Formula & Symmetry & Functional & Result \\
\hline
Cr5B3 & I4/mcm, tetragonal & r²SCAN & minimum principal-axis bare plasma energy ħω_p,min 4.40 eV; energy of the lowest-lying plasmon 13.15 eV; hyperbolic bandwidth 0.00 eV \\
Ba2AgSbO6 & I4/m, tetragonal & r²SCAN & polaronic electron mass 4.4 mₑ \\